## Cu3FeSe4 (P-43m), gallium-on-iron substitution, 1 out of 4
DFT (PBEsol) results
substitution energy: 0.02 eV

## MnGaGe(001) surface (I4/mmm), d_slab = 11.5 Å
DFT (r2SCAN) results
remark: doubtful
spin polarisation near the Fermi level: -14.21 %

## CaNbBi2O8(010) surface (Cmmm), d_slab = 3.6 Å
DFT (r2SCAN) results
surface energy: 1.16 J/m2

## TaNbNi(110) surface (Fmmm), d_slab = 8.4 Å
DFT (r2SCAN) results
mean distance to the nearest neighbour: 2.527 Å
distance between the film's outermost nuclei: 7.298 Å
shortest distance between two atoms: 2.417 Å